Formula; Space group; Method; Formation energy [eV per atom]
orthorhombic BrCl5CsTiTl; Imm2, #44; HSE; -1.70